Simulation summary

Ag2HgSiSeS3 (Pc) by r2SCANh → high-frequency dielectric constant 6.44, minimum optical phonon frequency at q = 0 24 1/cm, highest Γ-point phonon frequency including LO–TO splitting 532 1/cm
Ba3Sc2O6 (I4/mmm) by HSE06 → high-frequency dielectric constant 3.75, minimum optical phonon frequency at q = 0 68 1/cm, highest Γ-point phonon frequency including LO–TO splitting 690 1/cm, average polar-mode frequency ⟨ω⟩ 149 1/cm
Cu2CdGeSe2S2 (C2) by r²SCAN → high-frequency dielectric constant 9.61
Fe4Ti2O9 (Cc) by HSE06, on the structure from r2SCAN+U → high-frequency dielectric constant 6.02
BiMnVO5 (P-1) by HSE06, on the structure from r2SCAN+U → high-frequency dielectric constant 4.52
Li2SnSe3 (Cc) by r2SCANh → high-frequency dielectric constant 4.90, minimum optical phonon frequency at q = 0 46 1/cm, highest Γ-point phonon frequency including LO–TO splitting 389 1/cm
TbSnO3Cl (C2/m) by r2SCANh → high-frequency dielectric constant 3.51, minimum optical phonon frequency at q = 0 80 1/cm, highest Γ-point phonon frequency including LO–TO splitting 734 1/cm
CuCd2GaTe4 (I-4) by HSEsol → high-frequency dielectric constant 8.39, minimum optical phonon frequency at q = 0 44 1/cm, highest Γ-point phonon frequency including LO–TO splitting 224 1/cm